Simulation summary

alpha-quartz SiO2 in P3221, interstitial O next to interstitial O, charge -2 by r2SCAN meta-GGA (remark: such values missed their lab check) → initial-state O 1s binding-energy shift from the perfect crystal (one atom 2.9 Å from the defect's centre) -1.56 eV, initial-state O 1s binding-energy shift from the perfect crystal (one atom 3.1 Å from the defect's centre) -2.99 eV, initial-state O 1s binding-energy shift from the perfect crystal (one atom 3.3 Å from the defect's centre) -2.59 eV, initial-state O 1s binding-energy shift from the perfect crystal (one atom 3.4 Å from the defect's centre) -2.20 eV, initial-state O 1s binding-energy shift from the perfect crystal (one atom 3.5 Å from the defect's centre, the 3rd highest in value of 3 sorts there) -2.32 eV, initial-state O 1s binding-energy shift from the perfect crystal (one atom 3.5 Å from the defect's centre, the 2nd highest in value of 3 sorts there) -1.97 eV
sapphire (Al2O3), O_i–O_i center, q = -2 by r2SCAN meta-GGA (remark: such values missed their lab check) → initial-state O 1s binding-energy shift from the perfect crystal (one atom 3.1 Å from the defect's centre) -1.01 eV, initial-state O 1s binding-energy shift from the perfect crystal (one atom 3.2 Å from the defect's centre) -1.72 eV, initial-state O 1s binding-energy shift from the perfect crystal (one atom 3.4 Å from the defect's centre) -2.12 eV, initial-state O 1s binding-energy shift from the perfect crystal (one atom 3.8 Å from the defect's centre) -1.13 eV
ZrHfO4 in Pc, #7, F_O–N_O center, polar orthorhombic structure with alternately stacked Hf and Zr (001) planes, net charge -2, occupying the O positions bonded to 2 Zr (2.04–2.16 Å) + 1 Hf (2.13 Å) and to 2 Hf (2.12–2.24 Å) + 2 Zr (2.15–2.26 Å) by r2SCAN meta-GGA (remark: such values missed their lab check) → initial-state O 1s binding-energy shift from the perfect crystal (one atom 2.4 Å from the defect's centre) -0.19 eV, initial-state O 1s binding-energy shift from the perfect crystal (one atom 2.7 Å from the defect's centre) -0.33 eV, initial-state O 1s binding-energy shift from the perfect crystal (mean over 2 atoms 3.0 Å from the defect's centre) -0.23 eV, initial-state O 1s binding-energy shift from the perfect crystal (one atom 3.2 Å from the defect's centre) -0.18 eV, initial-state O 1s binding-energy shift from the perfect crystal (one atom 3.7 Å from the defect's centre) -0.11 eV, initial-state O 1s binding-energy shift from the perfect crystal (one atom 4.0 Å from the defect's centre, the lower in value of 2 sorts there) -0.44 eV
Si2N2O in Cmc2_1, #36, O_N–H_i center, q = 0 by r2SCAN meta-GGA (remark: such values missed their lab check) → initial-state O 1s binding-energy shift from the perfect crystal (one atom 3.5 Å from the defect's centre) 0.02 eV, initial-state N 1s binding-energy shift from the perfect crystal (one atom 3.7 Å from the defect's centre) 0.10 eV, initial-state N 1s binding-energy shift from the perfect crystal (one atom 3.8 Å from the defect's centre) -0.27 eV, initial-state O 1s binding-energy shift from the perfect crystal (one atom 4.1 Å from the defect's centre) 0.04 eV, initial-state O 1s binding-energy shift from the perfect crystal (one atom 4.3 Å from the defect's centre) -0.02 eV, initial-state N 1s binding-energy shift from the perfect crystal (one atom 4.6 Å from the defect's centre) -0.08 eV
ZnGaInO4 in P2/m, #10, point defect Pt_Ga, ordered rows of gallium and zinc, defect charge -1 by r2SCAN meta-GGA (remark: such values missed their lab check) → initial-state O 1s binding-energy shift from the perfect crystal (mean over 2 atoms 2.0 Å from the defect's centre) -0.40 eV, initial-state O 1s binding-energy shift from the perfect crystal (one atom 2.1 Å from the defect's centre, the lower in value of 2 sorts there) 0.00 eV, initial-state O 1s binding-energy shift from the perfect crystal (one atom 2.1 Å from the defect's centre, the higher in value of 2 sorts there) 0.22 eV, initial-state O 1s binding-energy shift from the perfect crystal (one atom 2.7 Å from the defect's centre) -1.34 eV, initial-state O 1s binding-energy shift from the perfect crystal (one atom 3.5 Å from the defect's centre) -0.33 eV, initial-state O 1s binding-energy shift from the perfect crystal (mean over 2 atoms 4.1 Å from the defect's centre) -0.58 eV
baddeleyite-type HfO2, point defect H_i, q = +1 by r2SCAN meta-GGA (remark: such values missed their lab check) → initial-state O 1s binding-energy shift from the perfect crystal (one atom 1.0 Å from the defect's centre) 1.84 eV, initial-state O 1s binding-energy shift from the perfect crystal (one atom 1.9 Å from the defect's centre) 0.33 eV, initial-state O 1s binding-energy shift from the perfect crystal (one atom 2.3 Å from the defect's centre) 0.26 eV, initial-state O 1s binding-energy shift from the perfect crystal (one atom 2.5 Å from the defect's centre) 0.21 eV, initial-state O 1s binding-energy shift from the perfect crystal (one atom 2.7 Å from the defect's centre) 0.18 eV, initial-state O 1s binding-energy shift from the perfect crystal (mean over 2 atoms 2.8 Å from the defect's centre) 0.23 eV
m-ZrO2, point defect Sc_Zr, q = -1 by r2SCAN meta-GGA (remark: such values missed their lab check) → initial-state O 1s binding-energy shift from the perfect crystal (one atom 2.1 Å from the defect's centre, the lower in value of 2 sorts there) -0.46 eV, initial-state O 1s binding-energy shift from the perfect crystal (one atom 2.1 Å from the defect's centre, the higher in value of 2 sorts there) -0.40 eV, initial-state O 1s binding-energy shift from the perfect crystal (mean over 3 atoms 2.2 Å from the defect's centre) -0.39 eV, initial-state O 1s binding-energy shift from the perfect crystal (one atom 2.3 Å from the defect's centre, the lower in value of 2 sorts there) -0.40 eV, initial-state O 1s binding-energy shift from the perfect crystal (one atom 2.3 Å from the defect's centre, the higher in value of 2 sorts there) -0.30 eV, initial-state O 1s binding-energy shift from the perfect crystal (one atom 3.6 Å from the defect's centre) -0.18 eV
anatase TiO2 in I41/amd, vacancy of O, charge +2 by r2SCAN meta-GGA (remark: such values missed their lab check) → initial-state O 1s binding-energy shift from the perfect crystal (one atom 0.0 Å from the defect's centre) 0.29 eV, initial-state O 1s binding-energy shift from the perfect crystal (mean over 4 atoms 2.7 Å from the defect's centre) 0.11 eV, initial-state O 1s binding-energy shift from the perfect crystal (mean over 2 atoms 2.9 Å from the defect's centre) 0.60 eV, initial-state O 1s binding-energy shift from the perfect crystal (mean over 4 atoms 3.7 Å from the defect's centre) 0.20 eV, initial-state O 1s binding-energy shift from the perfect crystal (one atom 4.3 Å from the defect's centre) 0.17 eV, initial-state O 1s binding-energy shift from the perfect crystal (mean over 2 atoms 4.9 Å from the defect's centre) 0.57 eV
rutile GeO2 in P42/mnm, Mo on Ge's site, charge +2 by r2SCAN meta-GGA (remark: such values missed their lab check) → initial-state O 1s binding-energy shift from the perfect crystal (mean over 2 atoms 1.8 Å from the defect's centre) 1.79 eV, initial-state O 1s binding-energy shift from the perfect crystal (mean over 2 atoms 1.9 Å from the defect's centre, the lower in value of 2 sorts there) 1.25 eV, initial-state O 1s binding-energy shift from the perfect crystal (mean over 2 atoms 1.9 Å from the defect's centre, the higher in value of 2 sorts there) 1.35 eV, initial-state Ge 2p binding-energy shift from the perfect crystal (mean over 2 atoms 3.0 Å from the defect's centre) 0.87 eV, initial-state O 1s binding-energy shift from the perfect crystal (mean over 2 atoms 3.2 Å from the defect's centre) 0.72 eV, initial-state O 1s binding-energy shift from the perfect crystal (one atom 3.4 Å from the defect's centre, the lower in value of 2 sorts there) 0.49 eV
β-Ga2O3, H_i–O_i center, charge state +1, at the O site coordinated by 3 Ga at 1.84–1.94 Å by r2SCAN meta-GGA (remark: such values missed their lab check) → initial-state O 1s binding-energy shift from the perfect crystal (one atom 0.7 Å from the defect's centre) 1.68 eV, initial-state O 1s binding-energy shift from the perfect crystal (one atom 1.7 Å from the defect's centre) 1.75 eV, initial-state O 1s binding-energy shift from the perfect crystal (one atom 1.9 Å from the defect's centre) 2.23 eV, initial-state O 1s binding-energy shift from the perfect crystal (one atom 2.5 Å from the defect's centre) 0.19 eV, initial-state O 1s binding-energy shift from the perfect crystal (one atom 2.6 Å from the defect's centre) 0.24 eV, initial-state O 1s binding-energy shift from the perfect crystal (one atom 2.8 Å from the defect's centre) 0.53 eV
periclase (MgO), point defect Sn_Mg, q = 0 by r2SCAN meta-GGA (remark: such values missed their lab check) → initial-state O 1s binding-energy shift from the perfect crystal (mean over 6 atoms 2.3 Å from the defect's centre) 0.00 eV
bixbyite In2O3 in Ia-3, #206, Zn_In–V_O center, charge state +1, at the In site coordinated by 6 O at 2.13–2.23 Å by r2SCAN meta-GGA (remark: such values missed their lab check) → initial-state O 1s binding-energy shift from the perfect crystal (one atom 3.6 Å from the defect's centre) 0.79 eV, initial-state O 1s binding-energy shift from the perfect crystal (one atom 3.7 Å from the defect's centre) 0.89 eV, initial-state O 1s binding-energy shift from the perfect crystal (one atom 5.2 Å from the defect's centre) 0.55 eV
α-SnO in P4/nmm, vacancy of Sn next to interstitial H, charge -1 by r2SCAN meta-GGA (remark: such values missed their lab check) → initial-state O 1s binding-energy shift from the perfect crystal (one atom 1.5 Å from the defect's centre) 0.47 eV, initial-state O 1s binding-energy shift from the perfect crystal (one atom 2.3 Å from the defect's centre) -0.69 eV, initial-state O 1s binding-energy shift from the perfect crystal (one atom 2.4 Å from the defect's centre) -0.65 eV, initial-state O 1s binding-energy shift from the perfect crystal (one atom 2.7 Å from the defect's centre) -0.75 eV, initial-state O 1s binding-energy shift from the perfect crystal (mean over 2 atoms 3.8 Å from the defect's centre) -0.20 eV, initial-state O 1s binding-energy shift from the perfect crystal (one atom 4.8 Å from the defect's centre) -0.35 eV
wurtzite ZnO in P6_3mc, #186, Cu_Zn–Si_Zn center, q = +1 by r2SCAN meta-GGA (remark: such values missed their lab check) → initial-state O 1s binding-energy shift from the perfect crystal (one atom 3.4 Å from the defect's centre, the higher in value of 2 sorts there) 1.29 eV
hafnon (HfSiO4), F_O–V_O center, q = +1 by r2SCAN meta-GGA (remark: such values missed their lab check) → initial-state O 1s binding-energy shift from the perfect crystal (one atom 2.1 Å from the defect's centre) 0.34 eV, initial-state O 1s binding-energy shift from the perfect crystal (one atom 2.2 Å from the defect's centre) 0.34 eV, initial-state O 1s binding-energy shift from the perfect crystal (one atom 2.7 Å from the defect's centre) 0.41 eV, initial-state O 1s binding-energy shift from the perfect crystal (one atom 2.8 Å from the defect's centre) 0.34 eV, initial-state O 1s binding-energy shift from the perfect crystal (one atom 2.9 Å from the defect's centre) 0.33 eV, initial-state O 1s binding-energy shift from the perfect crystal (one atom 3.2 Å from the defect's centre) 0.38 eV
cubic Y2O3, H_i–O_i center, q = +1 by r2SCAN meta-GGA (remark: such values missed their lab check) → initial-state O 1s binding-energy shift from the perfect crystal (one atom 1.6 Å from the defect's centre) 2.90 eV, initial-state O 1s binding-energy shift from the perfect crystal (one atom 1.8 Å from the defect's centre) 1.94 eV, initial-state O 1s binding-energy shift from the perfect crystal (one atom 2.1 Å from the defect's centre) 2.81 eV, initial-state O 1s binding-energy shift from the perfect crystal (one atom 2.4 Å from the defect's centre) 0.27 eV, initial-state O 1s binding-energy shift from the perfect crystal (one atom 2.6 Å from the defect's centre) 0.15 eV, initial-state O 1s binding-energy shift from the perfect crystal (one atom 2.8 Å from the defect's centre) 0.52 eV
rutile SnO2 in P4_2/mnm, #136, F_O–V_Sn center, q = -3 by r2SCAN meta-GGA (remark: such values missed their lab check) → initial-state O 1s binding-energy shift from the perfect crystal (mean over 2 atoms 3.8 Å from the defect's centre) -0.66 eV, initial-state O 1s binding-energy shift from the perfect crystal (one atom 3.9 Å from the defect's centre) -0.79 eV